LAK run on Y4Se3STe2 (C2) (remark: doubtful) finished: reciprocal of the direction-averaged inverse hole effective mass = 0.438 m_e
GGA-PBEsol run on aluminum sulfide Al₂S₃ (Cm) (remark: doubtful: it relaxed to a cell whose proportions differ from the given one's by over 8%) finished: reciprocal of the direction-averaged inverse hole effective mass = 1.066 m_e